Cr2 Pd1 Te6 (P-31m), ε_[11-20] = +1%, uniaxial by r2SCAN+rVV10 → net magnetization 0.60 μB per atom
Cr1 In1 Pd6 (P4/mmm) by GGA-PBEsol → net magnetization 0.00 μB per atom
Au2 Fe2 O5 Se2 Sr3 (I4/mmm) by GGA-PBEsol → net magnetization 0.55 μB per atom
Co2 Pt1 (P-3m1), -1% (0001) biaxial strain by r2SCAN-L → net magnetization 1.26 μB per atom
Ag11 Cu1 Eu2 (Pmc21) by PBE+U → net magnetization 0.00 μB per atom
Co1 Ge2 Ni2 Pt1 (P4mm), same cell size and shape as PdPtNi2Ge2 by GGA-PBEsol → net magnetization 0.08 μB per atom
Ga1 Mn1 Sc2 (P4/mmm) by r2SCAN+SOC → net magnetization 0.75 μB per atom
Ca1 Fe1 Mg1 O6 Sr1 (F-43m) by r²SCAN → net magnetization 0.40 μB per atom